Computed values

Compound, Symmetry, System, Method, Remark, Result
ScGa2Al4P7, Imm2, -, PBEsol, -, calculated band gap 1.00 eV
Cd3SnS2Se2, Pmm2, -, HSE06, doubtful: it includes the strain energy of another functional's geometry, formation energy -0.53 eV/atom
orthorhombic Nb1 Sn6 V2, C222, -, PET-OMat-S (machine-learned potential), -, volume 20.3 Å³/atom
monoclinic Ge4 Si3, C2/m, at 4 GPa, SCAN, doubtful, electron effective mass 0.26 m_e
Ga5Sb3N7As, P3m1, -, r²SCAN+rVV10, -, density of states within about 0.4 eV of the Fermi level 0.297 states/eV per atom
tetragonal Eu1 I1 O1, P4/nmm, -, rev-vdW-DF2, -, magnetic moment 2.00 μB/atom
Ti5P6, Cmmm, -, PBEsol, -, formation energy -0.89 eV/atom
monoclinic C1 Cu1 N1 O1, Cm, -, revTPSS, doubtful: it includes the strain energy of another functional's geometry, formation energy -0.13 eV/atom